Calculated properties

AlIr in No. 221, vacancy-mediated migration of Ti, on Ir's site, paired with a vacancy of Ir | r²SCAN (remark: not checked against measurements; the ideal crystal is unstable in this method) | impurity–vacancy binding energy (positive if attractive): -0.06 eV
ZrSi$_2$ in No. 63, vacancy-mediated migration of Re, on Zr's site, paired with a vacancy of Zr, axes c < a < b | PBEsol on r²SCAN geometries (remark: not checked against measurements) | impurity–vacancy binding energy (positive if attractive): 0.40 eV